Calculated properties

Formula & Space group & Case & Functional & Remark & Result \\
\hline
Ga4Se3S & P-6m2, no. 187 & - & B3LYP & - & calculated largest gap near EF 2.038 eV; calculated energy separation between the highest filled and lowest empty states 2.038 eV \\
Pt5PdCo4Ni2 & Imm2, no. 44 & - & r2SCAN & - & total magnetic moment per atom 1.05 μB/atom \\
Ba2CaRuO6 & Fm-3m, no. 225 & - & MS-B86bl & not the ground state & average DOS within approximately ±0.4 eV of the Fermi level 0.345 states/eV per atom; spin polarisation in the vicinity of the Fermi level 91.72 %; largest single-site spin moment (m_max) 1.331 μB \\
(11-20)-oriented HgZn2S3 surface & P3m1, no. 156 & 5.8-Å-thick slab & HISS & - & calculated Eg^dir 3.198 eV \\
Lu4Rh7Ge6 & Im-3m, no. 229 & - & HSE06 & - & average DOS within approximately ±0.4 eV of the Fermi level 0.313 states/eV per atom \\
Sr2GaTaO6 & Fm-3m & P substituting for O, 1 in 18 & r2SCAN & doubtful: the cell's symmetry or starting geometry may have kept it from a lower structure & substitution energy 7.65 eV \\
HfTaFe4 & P-3m1, no. 164 & neutral vacancy on the Fe sublattice (V(Fe)) (site 3 of 3), 36-atom simulation cell, with respect to the elemental phases & PBEsol & doubtful & defect formation enthalpy ΔHf 2.66 eV \\
YGaI4 & C2/m, no. 12 & - & rVV10 & - & bulk modulus B 15 GPa \\
Ni3C (nickel carbide) & P6322, no. 182 & Cu substituting for Ni (Cu(Ni)), 1 of 18 replaced & HSE06 & doubtful: it includes the strain energy of another functional's geometry & substitution energy 0.37 eV \\
HfSn3S4Se4 & P3m1, no. 156 & neutral Hf-on-Sn antisite (Hf(Sn)) (site 1 of 3), 36-atom simulation cell, with respect to the elemental phases & LDA & doubtful: it includes the strain energy of another functional's geometry & defect formation enthalpy ΔHf -2.81 eV \\
RaPtBiO6 & P312, no. 149 & neutral vacancy on the O sublattice (V(O)), 27-atom simulation cell, with respect to the elemental phases & r²SCAN+rVV10 & - & defect formation enthalpy ΔHf 1.04 eV \\
(110)-oriented Heusler Co2MnGa surface & Fm-3m, no. 225 & 8.0-Å-thick slab & PBEsol & - & total magnetic moment per atom 1.09 μB/atom \\
TaNiGe & Pnma & (001) surface, 10.7 Å film & HSE06 & - & workfunction 4.26 eV \\
Co3C2Se2O10 & C2/m & neutral Co vacancy (site 2 of 2), 34-atom cell & r²SCAN+rVV10 & doubtful: the moment doesn't fit the electron count, so bands are partly filled on this k-mesh & total magnetic moment per cell 16.5 μB; largest single-site spin moment (m_max) 2.922 μB \\
In5Al2Sb7 & Cm, no. 8 & Sn substituting for In (Sn(In)) (site 1 of 5), 1 of 15 replaced & HSE06 & - & calculated largest gap near EF 0.402 eV; calculated energy separation between the highest filled and lowest empty states 0.000 eV \\
Hf8C2N3 & C2/m, no. 12 & neutral vacancy on the C sublattice (V(C)), 26-atom simulation cell, with respect to the elemental phases & optPBE-vdW & doubtful: it includes the strain energy of another functional's geometry & defect formation enthalpy ΔHf 1.82 eV \\